Calculated properties

formula, space group, theory, result
lithium indium selenide LiIn5Se8, "F-43m, cubic", DD-r²SCANH with spin-orbit coupling, excess of the least direct gap over the band gap by DD-r2SCANH 0.01 eV
AlGe2Si3Zr3, "Fdd2, orthorhombic", r2SCAN, bulk modulus 123 GPa
AgAsBa2Se, "P6_3/mmc, hexagonal", r²SCAN+rVV10, formation energy -1.52 eV per atom
IInPb2Te2(041) surface, "Cmcm, orthorhombic", r2SCAN, surface energy 0.13 J/m²